When ordered Hf0.2Ti0.8C (110) (C2/m) (8.8 Å thick) is calculated with HISS, the calculated bandgap energy is 0.00 eV. When Ag2CuPS4 (100) (I-4) (13.8 Å thick) is calculated with HSE06, the calculated bandgap energy is 2.64 eV. When BaScAs (101) (P4/nmm) (15.9 Å thick) is calculated with HSE06, the calculated bandgap energy is 0.00 eV. We ran HISS on BaMg2Au (11-20) (R3m) (7.2 Å thick) and found that its calculated bandgap energy is 0.00 eV. When MgLaPd2Al (P4/nmm) is calculated with WC, the calculated bandgap energy is 0.00 eV. When SrFeRhAs2 (I-4m2) is calculated with HSE06, the calculated bandgap energy is 0.00 eV. We ran mBEEF on Pt3Sn4 (001) (C2/m) (16.2 Å thick) and found that its calculated bandgap energy is 0.00 eV. We ran PBEsol on KZn4P3 (11-20) (R-3m) (10.0 Å thick) and found that its calculated bandgap energy is 0.54 eV. When the (0001) surface of Mg3YSc3 (P63/m) (10.5 Å film) is calculated with LDA, the calculated bandgap energy is 0.00 eV. We ran HSE06 on BaScAuSe3 (010) (P21/m) (8.1 Å thick) and found that its calculated bandgap energy is 2.54 eV. When Sc2W2C3 (110) (C2/m) (9.1 Å thick) is calculated with WC, the calculated bandgap energy is 0.00 eV. When W5Mo (C2/m) is calculated with r2SCAN, the calculated bandgap energy is 0.00 eV. We ran HSE06 on Fe7Ni3 (100) (C2/m) (18.8 Å thick) and found that its calculated bandgap energy is 0.00 eV. We ran HSE06 on europium oxybromide (EuOBr) (P4/nmm) (remark: doubtful) and found that its calculated bandgap energy is 2.33 eV. We ran PBEsol on NiPdAl2 (P21) and found that its calculated bandgap energy is 0.00 eV. We ran PBEsol+DMFT on Fe2Co3Ga (P2/m) and found that its calculated bandgap energy is 0.00 eV. When ordered Cd0.5Hg0.5Se (010) (Cm) (8.7 Å thick) is calculated with HISS, the calculated bandgap energy is 1.95 eV. We ran HSE06 on the (11-20) surface of PdAuSnBi (P3m1) (8.6 Å film) and found that its calculated bandgap energy is 0.00 eV. When ThPtIn (10-10) (P-62m) (13.0 Å thick) is calculated with HSE06, the calculated bandgap energy is 0.00 eV. When SrIn5 (10-10) (P6/mmm) (9.0 Å thick) is calculated with BLYP, the calculated bandgap energy is 0.00 eV. When the (110) surface of TiCoNiZn (F-43m) (10.2 Å film) is calculated with PBEsol, the calculated bandgap energy is 0.00 eV. We ran BEEF-vdW on a (100) surface slab of Mg2Ir3Zn6 (~9 Å thick, indexed on the ordered crystal's axes, outermost Mg replaced by Cd) and found that its calculated bandgap energy is 0.00 eV. When Li2BaAs2 (100) (I4/mmm) (9.0 Å thick) is calculated with HSE06, the calculated bandgap energy is 0.81 eV. We ran PBEsol on the (101) surface of LaRu2P2 (I4/mmm) (11.3 Å film) and found that its calculated bandgap energy is 0.00 eV. In the lab, bulk LaRu2P2 (I4/mmm) shows a band gap of 0 eV (a metal, no gap).